Simulation summary

With r2SCAN+rVV10, we obtain for the etch reaction Co(s) + 2 HCOOH(g) → Co(HCOO)2(g) + H2(g) of bulk Co (P63/mmc) a ΔE_rxn per atom removed (overall reaction) of 1.28 eV.

Calculations on an O atom (neighbours Zn at 1.90 Å (which has 4 O), Zn at 1.94 Å (5 O), In at 2.23 Å (5 O); 2.6 Å from the defect) at interstitial H (charge -1; as H on metal; nearest metals Zn at 1.6 Å, In at 2.0 Å, Zn at 2.7 Å, Zn at 2.8 Å and Zn at 3.1 Å) in non-crystalline In–Ga–Zn oxide with [In]:[Ga]:[Zn] = 4:2:3 with LAK ΔSCF on r2SCAN geometries (remark: not checked against measurements; a learned potential made the glass; usually not the lowest form at this charge; includes a lasting rearrangement of the glass; without the cell's charged background, about 0.2 eV higher per unit of positive charge) yield an O 1s core-level shift (CLS) from the mean O binding energy in the pristine film of -1.15 eV.

With DD-RSH-CAM, we obtain for K_Mg in ordered Mg0.5Zn0.5O (Pmc21) (ordered alloy) (remark: this method missed its lab check on levels) a luminescence band width at room temperature for capture of an electron by the defect with charge 0 of 0.67 eV.

With r2SCAN, we obtain for the Si_As–Sn_Ga center in zinc-blende GaAs (F-43m) (charge 0, C3v symmetry, atom: the defect's Si, with 3 Ga and 1 Sn as neighbours) a largest eigenvalue of the on-site force-constant matrix (all other atoms held fixed) of 13.3 eV/Å², an intermediate principal value of the onsite force-constant tensor Φ_ii (all other atoms clamped) of 13.3 eV/Å² and an on-site IFC (softest axis, other atoms fixed) of 11.9 eV/Å².

Calculations on Cl_i in Fe (Im-3m) (FM, alternative low-energy site, Cl with 5 Fe neighbors, 1.47 Å from the closest perfect-lattice Fe position) with r2SCAN on rescaled RPBE geometries (remark: not checked against measurements; the small cell strains the interstitial, raising its energy; this functional tends to overestimate metals' moments) yield an energy above the RPBE-preferred site, which has Cl bonded to 6 Fe, without zero-point energy of 0.47 eV.

With LC-ωPBE-D3(BJ)/SMD//B3LYP-D4, we obtain for the aqueous oxidation of the Si-H bond of Si-H on the dimer of a nine-atom cage cut from Si(100) and capped with H (a cluster model of silicon) by H2O2 with F⁻ (3 extra waters included explicitly, relative to the preassociated etchant at 1 M, multistep oxidation path) (remark: this method missed its lab check; the change with temperature is unreliable) a log10 of the pseudo-first-order Eyring rate constant per bond in s⁻¹ at 80 °C and 1 mol/L preassociated etchant of -11.5.

Calculations on the C_Si–Cl_C center in 4H-SiC (P63mc) (hk pair with h on the C sublattice and k on the Si sublattice, net magnetic moment 1 μB when the charge is 0 and 0 μB when it is -1) with DD-r2SCAN (remark: the same atoms are lower as another defect; depends on the cell's size; such values missed their lab check) yield a vertical absorption energy for exciting an electron from the defect at charge -1 to the conduction band of 1.00 eV and a vertical emission energy for radiative hole capture at charge state -1 of 2.50 eV.

Calculations on the bond scission of adsorbed CO2 that gives CO* and O* on rhodium (100) with r2SCAN+rVV10//rev-vdW-DF2 (remark: the same calculation in rev-vdW-DF2 missed its lab check) yield a reaction barrier measured from the adsorbed reactant of 0.40 eV and an apparent activation energy relative to the gas-phase reactant of -0.35 eV.

With HSE06 ΔSCF, we obtain for a C atom (bonded to 1 C at 1.55 Å and 3 Si at 1.89 to 1.94 Å; bonded to the added C; 1.3 Å into the 4H-SiC from the interface) at C on Si's site (charge -1; spin moment 1 μB; 2.3 Å into the 4H-SiC from the interface) in a stack of heterostructure of SiO2 on 4H-SiC with (1-100) substrate orientation (remark: atoms' shifts narrowly missed their lab check; one small model of the interface; the mean of any spin-split line) a ΔE_B(C 1s) relative to the same atom in the defect-free system of 0.15 eV.

Calculations on the elementary step SiCl2N(CH3)2* → N(CH3)2* + SiCl2* on CoSi2(110) with mixed Co/Si termination with RPBE//rev-vdW-DF2 (remark: not checked against measurements) yield a Δ_rE for separately adsorbed species of -0.02 eV.

With PBEsol on r2SCAN geometries, we obtain for substitutional platinum on an tantalum site in a-Ru37Ta37N26 (average over sites) (remark: not checked against measurements; a learned potential made the glass; only 2 sites gave a value) a substitutional formation energy referenced to bulk Pt and bulk Ta of 1.95 eV.

Calculations on the Si_2O≡Si• dangling bond with added NH2, near the Al2O3/Si(001) interface (0.6 Å deep in Si, interface 2, bottom Si(001)/Al2O3 interface) with r2SCAN (remark: one site in one model; the passivant also bonds to other atoms; this method missed its lab check) yield a N-H bond distance, charge state 0 of 1.024 Å, a harmonic N-H stretch wavenumber, charge state 0 of 3396 cm-1, an anharmonic N-H stretch wavenumber, charge state 0 of 3247 cm-1, a harmonic ν̃(N–D) for defect charge 0 of 2482 cm-1 and an anharmonic N-deuterium stretching vibrational frequency in the 0 charge state of 2402 cm-1.